Calculated properties

compound & space group & case & method & lowest optical phonon frequency at Γ (imaginary shown as negative) [cm-1] \\
\hline
Mg5S3SeTe & Imm2, orthorhombic & - & PET-OMat-S+D3(BJ) (machine-learned potential) & 40.97 \\
BiInAg6 & Pmm2, orthorhombic & - & PET-MAD-S 1.6 (machine-learned potential) & 50.45 \\
θ-Ga2Cu & - & biaxially strained by +1.5% in the (001) plane & r2SCAN & 75.66 \\
RhRu3 & P-6m2, hexagonal & biaxially strained by -1.5% in the (0001) plane & PBE & 122.1 \\
Ti2CaGeO6 & Fm-3m, cubic & under an applied pressure of 9 GPa & CHGNet 0.3.0 (machine-learned potential) & -348.5 \\
CuTh2 & I4/mcm, tetragonal & - & PBEsol & 35.71 \\
tetradymite-type Sb2SeTe2 & R-3m & +1.6% biaxial strain in the (0001) plane, other dimensions held & PBE+D3(BJ) & 46.92 \\
Cu2AgPt & R-3m, rhombohedral & - & EAM (force field) & 50.77 \\